First-principles data

| compound | space group | method | result |
|---|---|---|---|
| Zr3NiO | Cmcm | PBEsol+DMFT | largest local d moment surviving at long times in the paramagnet 0.048 μB; largest unscreened (instantaneous) d-shell local moment 1.059 μB; quasiparticle mass renormalisation 1.057 |
| Sr2Mn4SnSi3 | Amm2 | PBEsol+DMFT | largest local d moment surviving at long times in the paramagnet 2.201 μB; largest unscreened (instantaneous) d-shell local moment 2.783 μB |